Task: estimate the r2SCAN meta-GGA result for Ba2SrAg2 (space group P4/mbm).
Answer: principal EFG component V_zz at the Ba site 4.00 ×10²¹ V/m², asymmetry parameter η of the Ba EFG tensor 0.86, magnitude of the Ba quadrupole coupling constant 22.8 MHz, frequency of the uppermost Ba NQR line 12.7 MHz, principal EFG component V_zz at the Sr site 0.84 ×10²¹ V/m² and asymmetry parameter η of the Sr EFG tensor 0.00

Q: What does r2SCAN meta-GGA give for Sc2MgTi (space group #123)?
A: The average QTAIM atomic volume of Sc is 16.4 Å^3, the average QTAIM atomic volume of Mg is 24.4 Å^3 and the average QTAIM atomic volume of Ti is 32.4 Å^3.

Task: estimate the r2SCAN+rVV10 result for RbCeBeSe3 (space group #11).
Answer: onset of opposite-spin states below the top of the valence band 1.54 eV and energy of the other spin channel's band edge above the conduction band minimum 0.19 eV

Q: What does r2SCAN + SOC give for Cd5(BO3)3Cl (space group Cm)?
A: The valence-band spin splitting is 4 meV and the conduction-band spin splitting is 0.00 meV.